First-principles data

When RuCp2 adsorbed on Co(0001), with a full layer of H in fcc hollows (coverage 1.19 per nm², intact) is calculated with r2SCAN+rVV10, the nearest nonbonded approach of adsorbate H to surface Co is 2.99 angstrom.